Nd$_2$CuScS$_5$ (Cmc2$_1$) by HSE06 (remark: 4f levels left out) => calculated lowest direct bandgap 1.07 eV
Ni$_5$CuZn$_4$ (P4/mmm) by r2SCAN => interband part of Im ε(ω) at a photon energy of 3 eV 6.7, interband part of Im ε(ω) at a photon energy of 5 eV 8.4
L21 Ni$_2$TiIn by r2SCAN => interband part of Im ε(ω) at a photon energy of 3 eV 25, interband part of Im ε(ω) at a photon energy of 5 eV 6.5
Rb$_2$TcCl$_2$F$_4$ (C2/m) by r2SCAN => 2p orbital population per F atom (occupied states) 5.6, band center ε_2p − E$_{VBM}$ of occupied F states -3.89 eV
RbLiTiS$_3$ (C2/c) by r2SCAN => 4p orbital population per Rb atom (occupied states) 6.0, band center ε_4p − E$_{VBM}$ of occupied Rb states -10.03 eV, 3d orbital population per Ti atom (occupied states) 2.6, 3p orbital population per S atom (occupied states) 4.9, band center ε_3p − E$_{VBM}$ of occupied S states -1.92 eV
Sc4Ni3Rh (Pmmm) by r2SCAN => zz component of the Rh electric-field-gradient tensor in its principal axis system 1.87 ×10²¹ V/m², EFG asymmetry (Rh) 0.72
Sr$_2$Ca$_6$IrPt (Fm-3m) by r2SCAN => interband part of Im ε(ω) at a photon energy of 0.5 eV 19, interband part of Im ε(ω) at a photon energy of 0.75 eV 31, interband part of Im ε(ω) at a photon energy of 1 eV 39, interband part of Im ε(ω) at a photon energy of 1.25 eV 20, interband part of Im ε(ω) at a photon energy of 1.5 eV 11, interband part of Im ε(ω) at a photon energy of 2 eV 10
BaSr$_5$Te$_6$ (C2/m) by r2SCAN with spin–orbit coupling => r²SCAN energy gap with spin-orbit interaction 1.82 eV
Cu$_3$Cr$_4$Ti$_2$Se$_{12}$ (C2/c) by HSE06 => calculated E$_{gap}$ 0.00 eV
KSrBP2O8 (Cc) by r2SCAN => zz component of the K electric-field-gradient tensor in its principal axis system 1.54 ×10²¹ V/m², EFG asymmetry (K) 0.70, abs(C$_Q$) for K 2.25 MHz, highest NQR transition frequency for K 1.21 MHz, zz component of the Sr electric-field-gradient tensor in its principal axis system -7.52 ×10²¹ V/m², EFG asymmetry (Sr) 0.40
MgNiSn (Pnma) by HSE06 => calculated E$_{gap}$ 0.00 eV
Y$_5$Ge$_3$C (P6$_3$/mcm) by r2SCAN => 4d orbital population per Y atom (occupied states) 1.9, 4s orbital population per Ge atom (occupied states) 1.4, occupied Ge 4s band center relative to the Fermi level -8.03 eV, 4p orbital population per Ge atom (occupied states) 3.2, occupied Ge 4p band center relative to the Fermi level -1.80 eV, 2p orbital population per C atom (occupied states) 3.3
Li3AmSb2 (P-3m1) by r2SCAN => average volume per atom 22.3 A^3/atom
ScPd$_4$Ga$_3$ (R-3m) by r2SCAN => average Bader charge of Sc 1.63 e, average Bader charge of Pd -0.72 e, average Bader charge of Ga 0.42 e
La3BiS6 (R-3) by r2SCAN+rVV10 shifted to the HSE06 gap => refractive index extrapolated to infinite wavelength 2.51, clamped-ion dielectric permittivity ε(∞) 6.32, 589 nm refractive index 2.70, long-wavelength birefringence 0.058, optical anisotropy Δn (589 nm) 0.074, Abbe number V$_d$ 10
YH$_2$Br (R-3m) by r2SCAN+rVV10 => E$_{hull}$ 0.0 meV/atom, crystal binding energy relative to isolated atoms 3.89 eV/atom, density 4.55 g cm⁻³